ZnNi<sub>5</sub> [Cmmm, #65] was studied in r2SCAN meta-GGA, where its plasma frequency ω<sub>p</sub> equals 5.38 eV, its root-mean-square Fermi velocity equals 3.56 ×10⁵ m/s, its resistivity–mean free path product (ρλ) equals 8.14 ×10⁻¹⁶ Ω m², its min. plasma freq. equals 5.13 eV, its plasma frequency along the direction where it is highest equals 5.52 eV and its electrical resistivity times electron mean free path (ρ·λ) for transport along the best axis equals 7.37 ×10⁻¹⁶ Ω m².